{"compound": "Pt2NiAg2Cu7", "space_group": "Pmm2", "system": "-1% biaxial strain in the (001) plane", "method": "EAM (force field)", "total energy per atom referenced to zero strain [meV atom⁻¹]": 0.795, "mean in-plane stress σ_∥ (positive = tensile) [GPa]": -1.001}
{"compound": "BaZrPI", "space_group": "R3m, rhombohedral", "system": "-2.4% isotropic strain within the (10-10) plane", "method": "DFT-PBEsol", "total energy per atom referenced to zero strain [meV atom⁻¹]": 7.328, "mean in-plane stress σ_∥ (positive = tensile) [GPa]": -1.812}
{"compound": "LiInO2", "space_group": "R-3m", "system": "+0.75% uniaxial strain along [0001]", "method": "PET-OMAD-S (machine-learned potential)", "total energy per atom referenced to zero strain [meV atom⁻¹]": 0.243, "uniaxial stress (+ tensile, − compressive) [GPa]": 0.946}
{"compound": "CdMnTi2O6", "space_group": "R3, rhombohedral", "system": "+2.4% shear, axes [11-20] and [0001]", "method": "SevenNet-0 (machine-learned potential)", "total energy per atom referenced to zero strain [meV atom⁻¹]": 0.703, "τ_shear [GPa]": 0.808}
{"compound": "TiSn2S3Se3", "system": "isolated sheet, uniaxial strain ε_xx = -0.5%, x ∥ shortest lattice vector", "method": "WC", "total energy per atom referenced to zero strain [meV atom⁻¹]": 0.249, "uniaxial stress (tension positive) [N/m]": -0.260}
{"compound": "TiSiO4", "space_group": "C2, monoclinic", "system": "+0.5% isotropic strain within the (001) plane", "method": "DFT-PBEsol", "total energy per atom referenced to zero strain [meV atom⁻¹]": 0.393, "mean in-plane stress σ_∥ (positive = tensile) [GPa]": 0.787}
{"compound": "PtBi2", "space_group": "P31m", "system": "-3% biaxial strain in the (0001) plane, other dimensions held", "method": "DFT-PBE", "remark": "doubtful", "total energy per atom referenced to zero strain [meV atom⁻¹]": 23.56}
{"compound": "Mg2Cd3Zn3O8", "space_group": "P3m1, trigonal", "system": "uniaxial ε_[0001] = +2.4%, ε_⊥ = 0", "method": "MACE-MPA-0 (machine-learned potential)", "total energy per atom referenced to zero strain [meV atom⁻¹]": 4.281, "uniaxial stress (+ tensile, − compressive) [GPa]": 4.069}
{"compound": "ScGe2SbTe5", "space_group": "P3m1, trigonal", "system": "-1% isotropic strain within the (0001) plane", "method": "DFT (LDA)", "total energy per atom referenced to zero strain [meV atom⁻¹]": 1.664, "mean in-plane stress σ_∥ (positive = tensile) [GPa]": -0.972}
{"compound": "Li2ZrN2", "space_group": "P-3m1, trigonal", "system": "uniaxial [11-20] strain of -1.5%", "method": "DFT-PBEsol", "total energy per atom referenced to zero strain [meV atom⁻¹]": 2.580, "uniaxial stress (+ tensile, − compressive) [GPa]": -5.272}
{"compound": "Mo4S3Se4Te", "space_group": "Cm, monoclinic", "system": "uniaxial ε_[010] = +1.6%, ε_⊥ = 0", "method": "PET-MAD-S 1.6+D3(BJ) (machine-learned potential)", "total energy per atom referenced to zero strain [meV atom⁻¹]": 2.781, "uniaxial stress (+ tensile, − compressive) [GPa]": 2.648}
{"compound": "2H delafossite CuGaO2", "system": "+0.8% isotropic strain within the (0001) plane", "method": "AM05", "total energy per atom referenced to zero strain [meV atom⁻¹]": 1.181, "mean in-plane stress σ_∥ (positive = tensile) [GPa]": 2.134}
{"compound": "Al2PAs", "space_group": "P-4m2", "system": "+2% uniaxial strain along [110], other dimensions held", "method": "MACE-MPA-0 (machine-learned potential)", "total energy per atom referenced to zero strain [meV atom⁻¹]": 3.401, "uniaxial stress (+ tensile, − compressive) [GPa]": 2.466}
{"compound": "AlGa2N3", "space_group": "Imm2, orthorhombic", "system": "(001) biaxial strain, ε_∥ = +1.5%, ε_⊥ = 0", "method": "rev-vdW-DF2", "total energy per atom referenced to zero strain [meV atom⁻¹]": 5.919, "mean in-plane stress σ_∥ (positive = tensile) [GPa]": 5.818}
{"compound": "Be2Zn2STe3", "space_group": "Cm, monoclinic", "system": "+2% isotropic strain within the (001) plane", "method": "AM05", "total energy per atom referenced to zero strain [meV atom⁻¹]": 5.470, "mean in-plane stress σ_∥ (positive = tensile) [GPa]": 1.875}
{"compound": "YSc2N3", "space_group": "I4/mmm, tetragonal", "system": "-2.25% isotropic strain within the (110) plane", "method": "CHGNet 0.3.0 (machine-learned potential)", "total energy per atom referenced to zero strain [meV atom⁻¹]": 11.66, "mean in-plane stress σ_∥ (positive = tensile) [GPa]": -6.707}
{"compound": "ordered Sn0.5Ge0.5O2", "space_group": "Cmmm, orthorhombic", "system": "uniaxial [100] strain of +3%", "method": "DFT-PBEsol", "total energy per atom referenced to zero strain [meV atom⁻¹]": 9.433, "uniaxial stress (+ tensile, − compressive) [GPa]": 9.485}
{"compound": "Sc5AlN6", "space_group": "C2/m, monoclinic", "system": "+2% isotropic strain within the (001) plane", "method": "DFT-PBE", "total energy per atom referenced to zero strain [meV atom⁻¹]": 12.28, "mean in-plane stress σ_∥ (positive = tensile) [GPa]": 8.823}
{"compound": "CoNiSi4", "space_group": "R-3m, rhombohedral", "system": "+2% isotropic strain within the (0001) plane", "method": "GFN1-xTB (tight binding)", "total energy per atom referenced to zero strain [meV atom⁻¹]": 6.934, "mean in-plane stress σ_∥ (positive = tensile) [GPa]": 3.691}
{"compound": "FePtNi3", "space_group": "I4mm, tetragonal", "system": "+2% isotropic strain within the (001) plane", "method": "EAM (force field)", "remark": "doubtful: it relaxed to a cell whose proportions differ from the given one's by over 8%", "total energy per atom referenced to zero strain [meV atom⁻¹]": 0.209, "mean in-plane stress σ_∥ (positive = tensile) [GPa]": -0.047}
{"compound": "Sn3Ge8Si3", "space_group": "Cm, monoclinic", "system": "uniaxial [001] strain of +0.75%", "method": "GFN1-xTB (tight binding)", "total energy per atom referenced to zero strain [meV atom⁻¹]": 0.340, "uniaxial stress (+ tensile, − compressive) [GPa]": 0.471}
{"compound": "α-Bi2Se3", "system": "-0.8% isotropic strain within the (0001) plane", "method": "GFN1-xTB (tight binding)", "total energy per atom referenced to zero strain [meV atom⁻¹]": 0.765, "mean in-plane stress σ_∥ (positive = tensile) [GPa]": -0.602}
{"compound": "Zn4SSe2Te", "space_group": "Pmm2, orthorhombic", "system": "uniaxial [100] strain of -1%", "method": "Stillinger-Weber (force field)", "total energy per atom referenced to zero strain [meV atom⁻¹]": 0.761, "uniaxial stress (+ tensile, − compressive) [GPa]": -1.020}
{"compound": "InAl2BP4", "space_group": "P3m1, trigonal", "system": "uniaxial ε_[0001] = +1.5%, ε_⊥ = 0", "method": "PET-OMAD-S (machine-learned potential)", "total energy per atom referenced to zero strain [meV atom⁻¹]": 2.791, "uniaxial stress (+ tensile, − compressive) [GPa]": 3.030}
{"compound": "ScInAlN3", "space_group": "P3m1", "system": "-1.5% biaxial strain in the (10-10) plane", "method": "MACE-MPA-0 (machine-learned potential)", "total energy per atom referenced to zero strain [meV atom⁻¹]": 6.325, "mean in-plane stress σ_∥ (positive = tensile) [GPa]": -6.298}
{"compound": "HfPtSi", "space_group": "Pnma, orthorhombic", "system": "+2.4% isotropic strain within the (001) plane", "method": "DFT-PBEsol", "total energy per atom referenced to zero strain [meV atom⁻¹]": 19.68, "mean in-plane stress σ_∥ (positive = tensile) [GPa]": 8.040}
{"compound": "In5GaSe6", "system": "sheet, +2% biaxial strain in its plane", "method": "PET-OMat-S+D3(BJ) (machine-learned potential)", "total energy per atom referenced to zero strain [meV atom⁻¹]": 5.701, "average in-plane stress (tensile positive) [N/m]": 1.271}
{"compound": "Rb2NiTe2", "space_group": "Immm", "system": "+1.5% shear strain between [100] and [010]", "method": "PET-MAD-S 1.6 (machine-learned potential)", "total energy per atom referenced to zero strain [meV atom⁻¹]": 0.426, "τ_shear [GPa]": 0.273}
{"compound": "WTeMo2O12", "space_group": "I4mm, tetragonal", "system": "(001) biaxial strain, ε_∥ = +3%, ε_⊥ = 0", "method": "DFT-PBE", "total energy per atom referenced to zero strain [meV atom⁻¹]": 37.88, "mean in-plane stress σ_∥ (positive = tensile) [GPa]": 13.76}
{"compound": "rock-salt AgCl", "space_group": "Fm-3m", "system": "+2.4% biaxial strain in the (111) plane, other dimensions held", "method": "DFT-PBE", "total energy per atom referenced to zero strain [meV atom⁻¹]": 6.009, "mean in-plane stress σ_∥ (positive = tensile) [GPa]": 1.884}
{"compound": "BiSb3Te6", "space_group": "Cm, monoclinic", "system": "+2% isotropic strain within the (100) plane", "method": "PBE+D3(BJ)", "total energy per atom referenced to zero strain [meV atom⁻¹]": 3.246, "mean in-plane stress σ_∥ (positive = tensile) [GPa]": 0.794}
{"compound": "AlBN2", "space_group": "P-4m2, tetragonal", "system": "+2.4% shear, axes [100] and [001]", "method": "DFT-r2SCAN", "total energy per atom referenced to zero strain [meV atom⁻¹]": 3.288, "τ_shear [GPa]": 5.435}